Calculated properties

AgLa2Ru (Fm-3m)
functional: r2SCAN meta-GGA
average La Bader charge: 1.26 e
average Ru Bader charge: -1.59 e
average Ag Bader charge: -0.94 e

CuPdSe (C2/m)
functional: r2SCAN meta-GGA
average Cu Bader charge: 0.33 e
average Pd Bader charge: -0.01 e
average Se Bader charge: -0.32 e

iron trihydride (Pm-3m)
functional: r2SCAN meta-GGA
average Fe Bader charge: 0.66 e
average H Bader charge: -0.22 e

lanthanum orthoantimonate (P21/c)
functional: r2SCAN meta-GGA
average La Bader charge: 2.26 e
average Sb Bader charge: 3.04 e
average O Bader charge: -1.33 e